1. B1 HfC, neutral vacant C site, carbon-rich, 32 atoms/cell: r2SCAN meta-GGA (remark: doubtful: it includes the strain energy of another functional's geometry) formation enthalpy 1.72 eV
2. GeSi$_7$ (R3), neutral vacant Si site (site 3 of 3), silicon-rich, 32 atoms/cell: DFT (PBEsol) formation enthalpy 1.49 eV
3. GaBAs$_2$ (R3m), neutral Ga on the As site (next to 1 B), supercell size: 28 atoms, reference: pure elements: DFT (PBE) formation enthalpy 1.46 eV
4. diamond cubic Sn, neutral Li in an interstitial position, supercell size: 32 atoms, reference: pure elements: DFT (PBE) formation enthalpy -0.32 eV